Calculated properties

[DFT-PBEsol] rhombohedral AuPd in R-3m, substitutional silver on the gold site, under +0.8% of biaxial strain in the (0001) plane ({111} on the underlying cubic axes), 12.5% Ag (remark: doubtful): density of states within about 0.4 eV of the Fermi level = 0.663 states/eV per atom
[r²SCAN+SOC] tetragonal Nb4CN2 in I-4m2, neutral nitrogen vacancy defect (site 1 of 2), 35-atom cell: density of states within about 0.4 eV of the Fermi level = 0.438 states/eV per atom
[DFT-PBEsol] NiFe in C2, Co substituting for Fe (site 2 of 3), 5.56% Co: density of states within about 0.4 eV of the Fermi level = 1.002 states/eV per atom, spin polarisation near the Fermi level = -44.76 %, net spin moment of the cell = 57.33 μB, largest spin moment on one atom = 2.616 μB
[DFT-PBEsol] hcp Co in P63/mmc, substitutional zinc impurity, 1 in 36: density of states within about 0.4 eV of the Fermi level = 1.007 states/eV per atom, spin polarisation near the Fermi level = -46.07 %, net spin moment of the cell = 54.65 μB, largest spin moment on one atom = 1.599 μB
[DFT (LDA)] NbSe2 in P63/mmc: density of states within about 0.4 eV of the Fermi level = 0.595 states/eV per atom
[DFT (r2SCAN)] Si5CGe4 in I-4m2, Ga substituting for Si (site 3 of 3), 10% Ga (remark: doubtful): density of states within about 0.4 eV of the Fermi level = 0.127 states/eV per atom
[DFT-PBEsol] trigonal NbSSe in P3m1, substitutional indium on the niobium site (site 1 of 4), 8.33% In (remark: doubtful): density of states within about 0.4 eV of the Fermi level = 0.667 states/eV per atom
[DFT-PBE] orthorhombic VMnO4 in Pmn21, neutral oxygen vacancy defect (next to 2 Mn and 1 V), 24-atom cell: density of states within about 0.4 eV of the Fermi level = 0.396 states/eV per atom, spin polarisation near the Fermi level = 62.05 %, net spin moment of the cell = 18 μB, largest spin moment on one atom = 2.789 μB
[r²SCAN+rVV10] monoclinic In2Mg5 in C2/m, substitutional gallium on the indium site (site 2 of 2), 25% Ga: density of states within about 0.4 eV of the Fermi level = 0.333 states/eV per atom
[revTPSS] FeAl6 in Cmcm, neutral O interstitial, 28-atom cell: density of states within about 0.4 eV of the Fermi level = 0.354 states/eV per atom
[DFT (LDA)] tetragonal TaHfO4 in P4/mmm (remark: doubtful): density of states within about 0.4 eV of the Fermi level = 0.551 states/eV per atom
[DFT-PBE] monoclinic Ga3InP2Sb2 in Cm: density of states within about 0.4 eV of the Fermi level = 0.038 states/eV per atom